Hg4BClF3 (Pm)
functional: r²SCAN+rVV10
magnetization M: 0.0 μB/atom

MgCr2O7 (R-3)
functional: the Bethe-Salpeter equation (on r²SCAN's bands)
lowest singlet exciton binding energy from the Bethe–Salpeter equation: 2.458 eV
energy separation from S1 to the first bright excitonic state: 465 meV
first bright exciton's total oscillator strength: 0.19 per nm³
singlet–triplet exchange splitting of the lowest exciton: 464.3 meV

BaIrIn4 (Pmma)
functional: r²SCAN, from the optical spectrum
intraband plasma frequency: 3.34 eV

HgB2S4 (P-1)
functional: r²SCAN
formation energy per atom: -0.4 eV/atom

WS4 (Cm)
functional: r²SCAN+D4
conduction-band effective mass: 0.47 mₑ

L12 NbZn3
functional: r²SCAN
r2SCAN square-wire resistivity ρ (w = 8 nm, T = 300 K): 31.9 micro-ohm cm

Pt4Ag4Hg (I4/mmm)
functional: PBEsol
ωln: 11.6 meV
λ⟨ω²⟩: 23 meV²

NaCaAs (Pnma)
functional: r²SCAN+rVV10
decomposition energy ΔEd (compound minus competing phases): -29 meV per atom

AlVO4 (Cmcm), temperature: 600
functional: Boltzmann equation in r²SCAN
Tr(κL)/3 (r2SCAN, T = 600 K): 10.0 W/m·K
lattice thermal conductivity along the least conductive direction at 600 K (BTE, r2SCAN): 9.07 W/m·K
lattice thermal conductivity anisotropy ratio κ_max/κ_min at 600 K (BTE, r2SCAN): 1.25
r2SCAN BTE mode-averaged phonon linewidth normalized by frequency at 600 K: 2.4 %
relative coherence contribution to the lattice thermal conductivity at 600 K (BTE, r2SCAN): 7 %

WTe2 (P-6m2)
functional: optB86b-vdW
cell volume per atom: 28 Å^3/atom

Ba2GaTaO6 (Fm-3m)
functional: r²SCAN
conduction-band effective mass: 1.59 mₑ

Pb2ZrTiO6 (P4mm)
functional: HSE06
calculated electronic band gap: 3.1 eV

Mg2OsSi (P63/mmc)
functional: r²SCAN
density: 6.58 g/cm3
energy of cohesion: 4.32 eV/atom
N(EF): 0.578 per eV per atom

Zr4PdP (P4/mcc)
functional: r²SCAN
formation energy per atom: -0.8 eV/atom

Ta2MoS6 (P-62m)
functional: r²SCAN
density: 5.49 g/cm3
decomposition energy ΔEd (compound minus competing phases): 29 meV per atom
energy of cohesion: 5.46 eV/atom
N(EF): 0.56 per eV per atom

CoPS (Pca21)
functional: r²SCAN
formation energy per atom: -0.6 eV/atom

ScTaC2 (C2/m)
functional: r²SCAN
magnetization M: 0.0 μB/atom

TaNbO2Cl4 (C2), gap: HSE06, wavelength: 378, thickness: 500
functional: r²SCAN+rVV10 with independent particles and HSE06's gap, at long wavelengths
static refractive index in the independent-particle approximation: 2.25
static birefringence Δn (IPA): 0.439

ThCu2P2 (Pnma), temperature: 300
functional: Boltzmann equation in PET-MAD, on a structure that the potential relaxed and DFT didn't
relative coherence contribution to the lattice thermal conductivity at 300 K (BTE, machine-learned potential): 5 %
four-phonon scattering fraction for heat-carrying phonons at 300 K (BTE, MLIP): 13 %
phonon MFP at 50% of cumulative κL at 300 K from the Boltzmann transport equation with an MLIP: 31.9 nm

CsScO2 (P63/mmc)
functional: r²SCAN
bulk modulus: 103 GPa

K2Pt (Fm-3m)
functional: r²SCAN+rVV10
cell volume per atom: 35 Å^3/atom

TiB (Cmcm)
functional: r²SCAN
formation energy per atom: -0.9 eV/atom
measured: TiB (Pnma): formation enthalpy = -160.25 kJ/mol, or -0.83044 eV/atom (298 K)

PbTaS2 (P63/mmc)
functional: r²SCAN, from the Fermi surface
average plasma frequency: 4.47 eV

BeRh2SiO6 (P-6m2)
functional: r²SCAN
cell volume per atom: 9 Å^3/atom

NaAlSn (P4/nmm), temperature: 300
functional: PET-OMAD, anharmonic (SCPH), static frequency at 300 K (on a structure that the potential relaxed and DFT didn't)
static frequency of the lowest-lying zone-centre optic mode at 300 K by SCPH with a machine-learning interatomic potential: 39 1/cm

SnOsSe (Pmn21)
functional: r²SCAN+rVV10
formation energy per atom: -0.1 eV/atom

PdPtIn4 (P4/mmm)
functional: r²SCAN
width of the photon-energy interval showing hyperbolic behaviour: 0.00 eV
C*: 17
lightness index L*: 81
a* value: 14
CIELAB yellow-blue coordinate b*: 9
smallest principal value of ħω_p: 7.83 eV

Ca4Cd2In2Te (I4/mmm)
functional: PBE
formation energy per atom: -0.6 eV/atom

α-P4S4
functional: r²SCAN+rVV10 with independent particles and HSE06's gap
electronic contribution to the relative permittivity at the independent-particle level: 6.12
reciprocal dispersive power: 12.4
spread in the absorption edge across light polarizations: 0.15 eV
theoretical maximum solar cell efficiency for a film 500 nm thick: 3.8 %
absorption coefficient at 589 nm: 0.00 per μm

NaAsSeS (Cc)
functional: r²SCAN+rVV10
magnetization M: 0.0 μB/atom

NbO2(ClO2) (P21)
functional: HSE06
calculated electronic band gap: 2.9 eV

Lu2O2S (P-3m1)
functional: a calculation of effective masses (r²SCAN on HSE06's structure, without spin-orbit coupling)
hole effective mass in the lightest direction: 0.69 mₑ
largest principal effective mass of holes: 7.42 mₑ
vertical energy spacing from the valence band edge to the next band below: 0.00 eV
minimum vertical separation between the two lowest conduction bands near the CBM (r2SCAN): 1.50 eV
minimum energy spacing between the highest and second-highest valence bands near the band edge: 0.00 eV